DFT results

[r2SCAN] LaMg9Pd2 [I4_1/amd]: number of electrons in occupied 5d states per La atom = 2.9, centre of gravity of the occupied La 5d states with respect to the Fermi energy = -1.22 eV, number of electrons in occupied 4f states per La atom = 0.1, centre of gravity of the occupied La 4f states with respect to the Fermi energy = -0.83 eV, number of electrons in occupied 4d states per Pd atom = 9.7, centre of gravity of the occupied Pd 4d states with respect to the Fermi energy = -3.11 eV
[r²SCAN+U+rVV10] Ag3MnBr6Cl2 [C2/m]: number of electrons in occupied 3p states per Cl atom = 5.5, centre of gravity of the occupied Cl 3p states with respect to the Fermi energy = -2.24 eV
[r2SCAN] LaNi4Si4 [I4/m]: number of electrons in occupied 3p states per Si atom = 2.9, centre of gravity of the occupied Si 3p states with respect to the Fermi energy = -4.63 eV
[r2SCAN] Y5Pd2Ga4 [Pbam]: number of electrons in occupied 4d states per Y atom = 2.0, centre of gravity of the occupied Y 4d states with respect to the Fermi energy = -2.28 eV, number of electrons in occupied 4d states per Pd atom = 9.2, centre of gravity of the occupied Pd 4d states with respect to the Fermi energy = -3.77 eV, number of electrons in occupied 4s states per Ga atom = 1.2, centre of gravity of the occupied Ga 4s states with respect to the Fermi energy = -6.30 eV
[r²SCAN+rVV10] C7H13O8N [P1]: number of electrons in occupied 2p states per N atom = 3.7, VBM-referenced center of mass of the occupied N 2p partial DOS = -6.69 eV
[r2SCAN] Li4RhPdCd2 [P-4m2]: number of electrons in occupied 4d states per Rh atom = 8.9, centre of gravity of the occupied Rh 4d states with respect to the Fermi energy = -1.59 eV, number of electrons in occupied 4d states per Pd atom = 9.7, centre of gravity of the occupied Pd 4d states with respect to the Fermi energy = -2.71 eV, number of electrons in occupied 4d states per Cd atom = 10, centre of gravity of the occupied Cd 4d states with respect to the Fermi energy = -8.88 eV
[r2SCAN] TiMnRhPt [F-43m]: number of electrons in occupied 5d states per Pt atom = 8.9, centre of gravity of the occupied Pt 5d states with respect to the Fermi energy = -4.47 eV
[r2SCAN] UPb3 [Pm-3m]: number of electrons in occupied 6d states per U atom = 2.5, centre of gravity of the occupied U 6d states with respect to the Fermi energy = -3.04 eV, number of electrons in occupied 5f states per U atom = 3.1, centre of gravity of the occupied U 5f states with respect to the Fermi energy = -1.02 eV, number of electrons in occupied 6s states per Pb atom = 1.6, centre of gravity of the occupied Pb 6s states with respect to the Fermi energy = -8.60 eV
[r2SCAN] Cr2Rh3Ir3 [Pmmm]: number of electrons in occupied 3d states per Cr atom = 4.9, centre of gravity of the occupied Cr 3d states with respect to the Fermi energy = -2.33 eV, number of electrons in occupied 4d states per Rh atom = 8.2, centre of gravity of the occupied Rh 4d states with respect to the Fermi energy = -3.26 eV, number of electrons in occupied 5d states per Ir atom = 7.8, centre of gravity of the occupied Ir 5d states with respect to the Fermi energy = -3.54 eV
[r2SCAN] Sc2CoAl3 [P63/mmc]: number of electrons in occupied 3d states per Sc atom = 1.8, centre of gravity of the occupied Sc 3d states with respect to the Fermi energy = -1.67 eV, number of electrons in occupied 3d states per Co atom = 8.0, centre of gravity of the occupied Co 3d states with respect to the Fermi energy = -1.63 eV, number of electrons in occupied 3p states per Al atom = 2.5, centre of gravity of the occupied Al 3p states with respect to the Fermi energy = -3.13 eV
[r²SCAN+rVV10] Ba2YAg3Bi4 [P-4m2]: number of electrons in occupied 5p states per Ba atom = 6.0, centre of gravity of the occupied Ba 5p states with respect to the Fermi energy = -14.66 eV, number of electrons in occupied 4d states per Y atom = 2.1, centre of gravity of the occupied Y 4d states with respect to the Fermi energy = -2.58 eV, number of electrons in occupied 4d states per Ag atom = 9.8, centre of gravity of the occupied Ag 4d states with respect to the Fermi energy = -5.34 eV
[r2SCAN] ordered Sr0.25Ca0.75Au [P4/mmm]: number of electrons in occupied 5d states per Au atom = 9.9, centre of gravity of the occupied Au 5d states with respect to the Fermi energy = -4.70 eV
[r²SCAN+rVV10] Co2PtTe6 [P-31m]: number of electrons in occupied 5p states per Te atom = 4.1, centre of gravity of the occupied Te 5p states with respect to the Fermi energy = -3.41 eV
[r2SCAN] LaRuCu [Imma]: number of electrons in occupied 3d states per Cu atom = 9.7, centre of gravity of the occupied Cu 3d states with respect to the Fermi energy = -3.29 eV
[r2SCAN] Sc4Pt3 [R-3]: number of electrons in occupied 3d states per Sc atom = 1.8, centre of gravity of the occupied Sc 3d states with respect to the Fermi energy = -2.55 eV, number of electrons in occupied 5d states per Pt atom = 9.0, centre of gravity of the occupied Pt 5d states with respect to the Fermi energy = -3.79 eV
[r2SCAN] Zr2PtZn16 [R3m]: number of electrons in occupied 4d states per Zr atom = 3.8, centre of gravity of the occupied Zr 4d states with respect to the Fermi energy = -1.89 eV, number of electrons in occupied 5d states per Pt atom = 9.3, centre of gravity of the occupied Pt 5d states with respect to the Fermi energy = -3.51 eV, number of electrons in occupied 3d states per Zn atom = 10, centre of gravity of the occupied Zn 3d states with respect to the Fermi energy = -7.86 eV
[r2SCAN] YbTaO4 [C2/c]: number of electrons in occupied 5d states per Yb atom = 1.1, VBM-referenced center of mass of the occupied Yb 5d partial DOS = -3.46 eV, number of electrons in occupied 4f states per Yb atom = 13, VBM-referenced center of mass of the occupied Yb 4f partial DOS = -1.32 eV, number of electrons in occupied 5d states per Ta atom = 2.4, VBM-referenced center of mass of the occupied Ta 5d partial DOS = -3.89 eV
[r²SCAN+U] Ca2CoTeO6 [P2_1/c]: number of electrons in occupied 2p states per O atom = 5.2, VBM-referenced center of mass of the occupied O 2p partial DOS = -2.78 eV
[r²SCAN+rVV10] C12H15NOS [P-1]: number of electrons in occupied 2p states per N atom = 3.7, VBM-referenced center of mass of the occupied N 2p partial DOS = -6.43 eV, number of electrons in occupied 3p states per S atom = 3.9, VBM-referenced center of mass of the occupied S 3p partial DOS = -3.11 eV
[r2SCAN] TiCo4Ga [F-43m]: number of electrons in occupied 3d states per Ti atom = 2.9, centre of gravity of the occupied Ti 3d states with respect to the Fermi energy = -2.33 eV, number of electrons in occupied 3d states per Co atom = 7.8, centre of gravity of the occupied Co 3d states with respect to the Fermi energy = -2.94 eV, number of electrons in occupied 4s states per Ga atom = 1.3, centre of gravity of the occupied Ga 4s states with respect to the Fermi energy = -7.67 eV
[r2SCAN] RuAsPo [P21/c]: number of electrons in occupied 4d states per Ru atom = 7.4, VBM-referenced center of mass of the occupied Ru 4d partial DOS = -2.17 eV, number of electrons in occupied 4s states per As atom = 1.7, VBM-referenced center of mass of the occupied As 4s partial DOS = -10.95 eV, number of electrons in occupied 4p states per As atom = 3.3, VBM-referenced center of mass of the occupied As 4p partial DOS = -3.38 eV
[r2SCAN] LaMgNiAl [Cmc2_1]: number of electrons in occupied 5d states per La atom = 2.6, centre of gravity of the occupied La 5d states with respect to the Fermi energy = -2.30 eV, number of electrons in occupied 4f states per La atom = 0.2, centre of gravity of the occupied La 4f states with respect to the Fermi energy = -1.57 eV, number of electrons in occupied 3d states per Ni atom = 8.9, centre of gravity of the occupied Ni 3d states with respect to the Fermi energy = -2.05 eV
[r²SCAN+rVV10] C4H14N2O7S2Zn [P-1]: number of electrons in occupied 2p states per C atom = 2.8, VBM-referenced center of mass of the occupied C 2p partial DOS = -6.00 eV, number of electrons in occupied 2p states per O atom = 5.0, VBM-referenced center of mass of the occupied O 2p partial DOS = -3.68 eV, number of electrons in occupied 3p states per S atom = 2.1, VBM-referenced center of mass of the occupied S 3p partial DOS = -5.20 eV
[r²SCAN+rVV10] La5PTe4 [I4/mmm]: number of electrons in occupied 5d states per La atom = 2.2, number of electrons in occupied 4f states per La atom = 0.2, centre of gravity of the occupied La 4f states with respect to the Fermi energy = -2.13 eV, number of electrons in occupied 3p states per P atom = 3.8, centre of gravity of the occupied P 3p states with respect to the Fermi energy = -2.60 eV, number of electrons in occupied 5s states per Te atom = 1.6
[r²SCAN+rVV10] PbAc2Si2S8 [Cc]: number of electrons in occupied 6s states per Pb atom = 2.0, VBM-referenced center of mass of the occupied Pb 6s partial DOS = -6.60 eV, number of electrons in occupied 6p states per Pb atom = 1.4, number of electrons in occupied 6d states per Ac atom = 1.7, number of electrons in occupied 5f states per Ac atom = 0.4, VBM-referenced center of mass of the occupied Ac 5f partial DOS = -2.54 eV
[r2SCAN] trizirconium tetranitride [R-3m]: number of electrons in occupied 4d states per Zr atom = 2.0, VBM-referenced center of mass of the occupied Zr 4d partial DOS = -3.87 eV, number of electrons in occupied 2p states per N atom = 4.1, VBM-referenced center of mass of the occupied N 2p partial DOS = -3.23 eV
[r²SCAN+U+rVV10] Ni2(TeO3)Cl2 [P2_1/m]: number of electrons in occupied 3d states per Ni atom = 8.2, VBM-referenced center of mass of the occupied Ni 3d partial DOS = -3.23 eV, number of electrons in occupied 5s states per Te atom = 1.4, VBM-referenced center of mass of the occupied Te 5s partial DOS = -8.45 eV, number of electrons in occupied 5p states per Te atom = 1.9, VBM-referenced center of mass of the occupied Te 5p partial DOS = -4.55 eV
[r2SCAN] Na2CrIr2S6 [C2/m]: number of electrons in occupied 3d states per Cr atom = 4.7, centre of gravity of the occupied Cr 3d states with respect to the Fermi energy = -2.13 eV, number of electrons in occupied 5d states per Ir atom = 7.5, centre of gravity of the occupied Ir 5d states with respect to the Fermi energy = -2.71 eV, number of electrons in occupied 3p states per S atom = 4.6, centre of gravity of the occupied S 3p states with respect to the Fermi energy = -3.34 eV
[r2SCAN] BaCa2Cu [Cmcm]: number of electrons in occupied 5p states per Ba atom = 6.0, centre of gravity of the occupied Ba 5p states with respect to the Fermi energy = -14.30 eV, number of electrons in occupied 3d states per Cu atom = 9.9, centre of gravity of the occupied Cu 3d states with respect to the Fermi energy = -2.86 eV
[r²SCAN+rVV10] C10H28N32O8 [P-1]: number of electrons in occupied 2p states per N atom = 3.3, VBM-referenced center of mass of the occupied N 2p partial DOS = -5.57 eV
[r2SCAN] Sr4HfO6 [R-3c]: number of electrons in occupied 5d states per Hf atom = 1.8, VBM-referenced center of mass of the occupied Hf 5d partial DOS = -2.31 eV, number of electrons in occupied 2p states per O atom = 5.2, VBM-referenced center of mass of the occupied O 2p partial DOS = -1.27 eV
[r²SCAN+rVV10] Pd2InF8 [C2/m]: number of electrons in occupied 4d states per Pd atom = 8.1, centre of gravity of the occupied Pd 4d states with respect to the Fermi energy = -2.68 eV, number of electrons in occupied 5s states per In atom = 0.4, centre of gravity of the occupied In 5s states with respect to the Fermi energy = -7.59 eV, number of electrons in occupied 5p states per In atom = 0.5, centre of gravity of the occupied In 5p states with respect to the Fermi energy = -5.88 eV